compound	symmetry	theory	remark	result
Cu3VSe3Te	R3m, No. 160	vdW-DF-C09	-	calculated band gap 0.67 eV
BaSrPCl	R3m, No. 160	DD-PBE0	-	calculated band gap 2.36 eV
CaMgPd2Si2	P-3m1, No. 164	GAM	-	volume 17.9 Å³ per atom
Mo2GaC	R3m, No. 160	HSE06	without LO-TO splitting	top optical phonon 673 cm⁻¹